Calculated properties

formula	case	functional	remark	result
amorphous In-Ga oxide (In:Ga = 1:5)	Ga atom (bonded to 4 O; 1.93 Å from the defect) at an O vacancy (charge 0; the missing O was bonded to 3 Ga; nearest metals Ga at 1.5 Å, Ga at 1.7 Å, Ga at 1.9 Å, Ga at 3.6 Å and Ga at 3.6 Å)	LAK on r2SCAN geometries	such values missed their lab check; a learned potential made the glass	quadrupole coupling C_Q of ⁷¹Ga -24.0 MHz
In monomer on Hf(0001)	-	transition-state theory on PBEsol	the same calculation in r2SCAN+rVV10 missed its lab check on barriers; only a scale, as the barrier is under 3 kT	rate per path of hopping in the easiest direction (400 °C) 1.8e+11 s⁻¹